DFT results

formula & system & functional & remark & mean harmonic wavenumber weighted by IR intensity [cm^-1] \\
\hline
α-cristobalite SiO2(101) with 4.9 single silanols per nm² & band of the Si-O stretch of OH bonded to Si (mixed with the motion of the slab's own bonds; the lower in wavenumber of 2 such; 2 modes per cell) at the reacting site after the step O-H* + SiMe3(OMe) → O-SiMe2(OMe)* + CH4, 1.6 nm² cell & rev-vdW-DF2 & such values missed their lab check in r2SCAN+rVV10; the product may have lower forms & 905 \\